When a neutral Rh vacancy in V6RhGa (Pm-3) (32-atom cell, from the pure elements) is calculated with BLYP (remark: doubtful: it includes the strain energy of another functional's geometry), the ΔEf is 3.57 eV.
When a Vac_Cl[0] center (5-fold site) in FrCuCl3 (C2/c, no. 15) (supercell size: 30 atoms, reference: pure elements) is calculated with DFT (PBEsol), the ΔEf is 0.79 eV.
When a Pt_Mo[0] center (site 1 of 4) in Mo9Pt2Ag (P2/m, no. 10) (supercell size: 24 atoms, reference: pure elements) is calculated with DFT (r2SCAN), the ΔEf is -0.73 eV.
We ran DFT (PBEsol) on a neutral Cu-on-W antisite in WPtCu (P4/nmm) (54-atom cell, from the pure elements) and found that its ΔEf is 1.19 eV.